Calculated properties

Within HSE06, As replacing In near the interface of HfO$_2$ on In-terminated InAs(001) (3.5 Å into the InAs from interface 2, the lower cation-terminated (001) face of InAs against HfO2, at a site bonded to 4 As) (remark: one site in one model; one charge is only metastable; this method missed its lab check; includes rebonding) is found to have a defect transition level above the valence band of InAs for charge +1 → +2, without lattice relaxation after the transition of 0.00 eV, a Franck-Condon relaxation energy in charge state +2 after the vertical transition from +1 of 0.59 eV and a total mass-weighted displacement, +2/+1 of 14.6 amu^½ Å.